Calculated properties

Formula; Case; Method; Remark; Result
tetragonal (P42/nmc) HfO2 with Ce on 12.5% of the cation sites, with the dopants filling adjacent cation planes in turn, normal to the polar phase's c axis; stress-free, Hf28Ce4O64 cell; r²SCAN+rVV10; the tetragonal cell is distorted, and is tetragonal only on average; "effective coordination number (ECN) of Ce 7.7; mean bond length around Ce 2.311 Å; effective coordination number (ECN) of Hf 6.7; mean bond length around Hf 2.137 Å; effective coordination number (ECN) of O 3.4; mean bond length around O 2.155 Å"
HfO2:Ce (Pca2₁, Ce on 18.8% of cation sites); no applied stress, one SQS realization with cell contents Hf26Ce6O64; r²SCAN+rVV10; -; "effective coordination number (ECN) of Ce 6.8; mean bond length around Ce 2.269 Å; effective coordination number (ECN) of Hf 6.7; mean bond length around Hf 2.138 Å; effective coordination number (ECN) of O 3.4; mean bond length around O 2.155 Å"
Gd,Ce-codoped polar orthorhombic (Pca2_1) Hf0.5Zr0.5O2 with Gd on 6.25% and Ce on 3.12% of the cation sites and compensating vacancies on 1.56% of the O sites; no applied stress, one SQS realization with cell contents Zr15Hf14Gd2CeO63; r²SCAN+rVV10; -; "effective coordination number (ECN) of Ce 6.5; mean bond length around Ce 2.271 Å; effective coordination number (ECN) of O 3.4; mean bond length around O 2.146 Å"
Ce-substituted Hf0.5Zr0.5O2 (monoclinic, P21/c) with a Ce cation fraction of 6.25%; polar-phase (001) in-plane lattice, ε∥ = 0%, this phase in its lowest-energy epitaxial orientation, single quasirandom Hf15Zr15Ce2O64 supercell; r²SCAN+rVV10; -; "effective coordination number (ECN) of Ce 6.7; mean bond length around Ce 2.248 Å; effective coordination number (ECN) of Hf 6.7; mean bond length around Hf 2.129 Å; effective coordination number (ECN) of Zr 6.7; mean bond length around Zr 2.143 Å"
HfO2:Ce (Pca2₁, Ce on 6.25% of cation sites); polar-phase (111) in-plane lattice, ε∥ = 0%, this phase in its lowest-energy epitaxial orientation, single quasirandom Hf30Ce2O64 supercell; r²SCAN+rVV10; -; "effective coordination number (ECN) of Ce 6.7; mean bond length around Ce 2.261 Å; effective coordination number (ECN) of Hf 6.8; mean bond length around Hf 2.135 Å; effective coordination number (ECN) of O 3.4; mean bond length around O 2.139 Å"
polar orthorhombic (Pca21) ZrO2 with Ce on 12.5% of the cation sites; (001) film at +2% biaxial strain, one quasi-random Zr28Ce4O64 cell; r²SCAN+rVV10; -; "effective coordination number (ECN) of Ce 6.7; mean bond length around Ce 2.286 Å; effective coordination number (ECN) of Zr 6.5; mean bond length around Zr 2.159 Å; effective coordination number (ECN) of O 3.3; mean bond length around O 2.171 Å"
antipolar orthorhombic (Pbca) ZrO2 with Ce on 6.25% of the cation sites; clamped to the polar phase's (001) plane at -2% biaxial strain, in its own lowest orientation, one quasi-random Zr30Ce2O64 cell; r²SCAN+rVV10; -; "effective coordination number (ECN) of Ce 6.8; mean bond length around Ce 2.265 Å; effective coordination number (ECN) of Zr 6.8; mean bond length around Zr 2.152 Å; effective coordination number (ECN) of O 3.4; mean bond length around O 2.155 Å"